First-principles data

α-AlF₃(011̄2) at its sixfold-coordinated site, reaction Al(Me2amd)* + F* + H(Me2amd)(g) → Al(Me2amd)2* + HF(g) (Me2amd = N,N'-dimethylacetamidinate) at a top Al atom (originally bonded to 6 F), surface unit cell of 1.92 nm² | rev-vdW-DF2//r2SCAN+rVV10 (remark: not checked against measurements; a state may be metastable) | ligand uptake energy (negative = exothermic): 1.72 eV
(001) facet of SnF₄, reaction SnH3* + F* + SiH4(g) → SnH4* + SiH3F(g) at a top Sn atom (originally bonded to 6 F), surface unit cell of 1.65 nm² | HSE06-D3(BJ)//r2SCAN+rVV10 (remark: not checked against measurements; a state may be metastable) | ligand uptake energy (negative = exothermic): 0.04 eV
fluorinated β-Ga₂O₃(010) with 11.6 F/nm², reaction Ga* + en(g) → Ga(en)* (en = ethylenediamine) at a top Ga atom (originally bonded to 3 F and 2 O), surface unit cell of 1.37 nm² | rev-vdW-DF2//r2SCAN+rVV10 (remark: not checked against measurements; the surface is metastable, as it has a lower form) | ligand uptake energy (negative = exothermic): -3.06 eV
BaF2(111), reaction Ba* + F* + C2H6(g) → Ba(C2H5)* + HF(g) at a top Ba atom (originally bonded to 7 F), 1.48 nm² cell | HSE06-D3(BJ)//r2SCAN+rVV10 (remark: not checked against measurements) | ligand uptake energy (negative = exothermic): 3.10 eV
HfOF₂ in the amorphous phase, reaction Hf* + CO(g) → Hf(CO)* at a top Hf atom (originally bonded to 6 F), surface unit cell of 1.39 nm² | HSE06-D3(BJ)//r2SCAN+rVV10 (remark: not checked against measurements; a state may be metastable; one site of one small amorphous model) | ligand uptake energy (negative = exothermic): -0.34 eV
fluorine-terminated rutile SnO₂(110) at 9.3 F nm⁻², reaction Sn* + PMe3(g) → Sn(PMe3)* at a top Sn atom (originally bonded to 5 O and 1 F), surface unit cell of 1.29 nm² | RPBE//r2SCAN+rVV10 (remark: not checked against measurements; a state may be metastable; sensitive to the slab's thickness) | ligand uptake energy (negative = exothermic): 0.98 eV
β-ZrF₄(100) plus one ZrF₄ formula unit, reaction Zr(CO)* + CO(g) → Zr(CO)2* at the added Zr atom (originally bonded to 6 F), surface unit cell of 1.54 nm² | r2SCAN+rVV10 (remark: not checked against measurements) | ligand uptake energy (negative = exothermic): -0.44 eV
δ-phase ZnCl₂(100), reaction Zn* + Cl* + HI(g) → ZnI* + HCl(g) at a top Zn atom (originally bonded to 4 Cl), surface unit cell of 1.82 nm² | rev-vdW-DF2//r2SCAN+rVV10 (remark: not checked against measurements) | ligand uptake energy (negative = exothermic): -0.25 eV